Calculated properties

Compound	Space group	Case	Method	Computed direct band gap [eV]
Sn2GeSiO8	P2/m	+4.5% biaxial strain in the (001) plane	GW (G0W0@PBEsol)	2.476
NaSnP	P6<sub>3</sub>mc, No. 186	-	GW (G0W0@PBE)	1.499
WMo3O12	Pm	-	r2SCAN+rVV10	2.807
MgCdSe<sub>2</sub>	R3m, No. 160	+0.5% biaxial strain parallel to (10-10)	PBE0@PBE	2.697